First-principles data

When GaCl₂ (Pnna) is calculated with r2SCAN+rVV10, the electron effective mass along the b axis is 0.79 m₀, the electron effective mass along a is 0.91 m₀ and the electron effective mass m_e* along the c direction is 1.3 m₀.